At the DFT-r2SCAN level, an O atom (bonded to 2 Ga and 1 Zn; 2.88 Å from the defect) at an O vacancy holding one H (charge +1; as H on metal; the missing O was bonded to 2 Ga and 1 Zn; nearest metals Ga at 1.8 Å, Zn at 2.2 Å, Ga at 2.9 Å, Zn at 3.1 Å and Zn at 3.2 Å) in a-In–Ga–Zn–O with cation ratio In:Ga:Zn = 1:1:2 (remark: such values missed their lab check; a learned potential made the glass; includes a lasting rearrangement of the glass) shows a ¹⁷O C_Q of 5.34 MHz and an EFG asymmetry parameter η of 0.54.
According to LAK on r2SCAN geometries, an O atom (bonded to 3 In and 1 Zn; 3.20 Å from the defect) at an O vacancy with one H 4.4 Å away (charge -1; as H on metal; the missing O was bonded to 2 In and 2 Zn; the metals nearest to the vacant site are In at 1.8 Å, In at 2.0 Å, Zn at 2.2 Å, Zn at 3.2 Å and In at 3.5 Å) in non-crystalline In-Zn oxide of metal composition In:Zn = 2:1 (remark: such values missed their lab check; a learned potential made the glass; the structure isn't a minimum in HSE06; it may ionize in a larger cell; metals trap two of the electrons, and in HSE06 such forms are almost never as stable as charge +1) has a ¹⁷O C_Q of 2.65 MHz.
At the HSE06 on r2SCAN geometries level, an O atom (neighbours Ga at 1.89 Å (which has 4 O), Ga at 1.93 Å (4 O), Ga at 1.97 Å (5 O); 2.45 Å from the defect) at an O vacancy holding two H (charge 0; as two H on metals; the missing O was bonded to 3 Ga; nearest metals Ga at 1.6 Å, Ga at 2.1 Å, Ga at 2.4 Å, In at 3.3 Å and Ga at 3.4 Å) in amorphous In-Ga oxide (In:Ga = 1:1) (remark: such values missed their lab check; a learned potential made the glass; includes a lasting rearrangement of the glass) shows a ¹⁷O C_Q of 5.09 MHz and an EFG asymmetry parameter η of 0.54.
At the r2SCAN with semicore states level, an O atom (bonded to 3 In and 1 Ga at 1.90 to 2.41 Å) in amorphous In-Ga-Zn oxide (In:Ga:Zn = 2:3:1) (defect-free, quenched sample 5) (remark: such values missed their lab check; a learned potential made the glass) shows a ¹⁷O C_Q of -2.93 MHz.